Simulation summary

Zr₈Hf₃ScCsN₁₆ in R3̄m, partner: Cu(001)
functional: r2SCAN+rVV10
work of adhesion to Cu(001) by r2SCAN+rVV10: 0.15 J/m²
wetting ratio with Cu(001) by r2SCAN+rVV10: 0.04
energy of the interface with Cu(001) by r2SCAN+rVV10: 2.15 J/m²

Ni₉Ge₂Si in P4/mmm, partner: Cu(001)
functional: r2SCAN+rVV10
work of adhesion to Cu(001) by r2SCAN+rVV10: 4.98 J/m²
wetting ratio with Cu(001) by r2SCAN+rVV10: 1.22

ReW₉ in P4/mmm, partner: Cu(001), face: (0 0 1)
functional: r2SCAN+rVV10
work of adhesion to Cu(001) by r2SCAN+rVV10: 4.15 J/m²
wetting ratio with Cu(001) by r2SCAN+rVV10: 1.01

Ir₆Er₂B in Fm3̄m, partner: Cu(001)
functional: r2SCAN+rVV10
work of adhesion to Cu(001) by r2SCAN+rVV10: 3.90 J/m²
wetting ratio with Cu(001) by r2SCAN+rVV10: 0.95